DFT results

[DD-PBE0 on HSE06 geometries] monoclinic HfO₂ [P2₁/c], tungsten–aluminum defect pair (W_Hf–Al_Hf), charge -2, spin 3/2, about C1 symmetry, nucleus: Hf with 7 O at 1.99 to 2.29 Å, 3.83 Å from the atom with the most spin (remark: hardly checked against measurements for such a metal; the isotropic part lacks core polarization): isotropic hyperfine coupling constant of ¹⁷⁷Hf = 5.77 MHz, axial part (A∥ − A_iso)/2 of the ¹⁷⁷Hf hyperfine tensor = -0.36 MHz